Computed values

RPBE gives the Pt17Ag4Ge3 (001) surface in P-1 an oxygen adsorption energy calculated with the RPBE functional of 2.32 eV, an E_ads of OOH (RPBE) of 4.30 eV and a ΔE(*O) − ΔE(*OOH) (GGA-RPBE) of -1.98 eV. RPBE predicts that the PdPtCu (103) surface in I4mm has an oxygen adsorption energy calculated with the RPBE functional of 1.32 eV, an E_ads of OH (RPBE) of 0.60 eV and a ΔE(*O) − ΔE(*OH) (GGA-RPBE) of 0.72 eV. RPBE predicts that the MgTiW3N6 (001) surface in P1 has an oxygen adsorption energy calculated with the RPBE functional of -0.43 eV. RPBE gives the Cs2Pd2Pt (0001) surface in R-3m an oxygen adsorption energy calculated with the RPBE functional of 1.19 eV.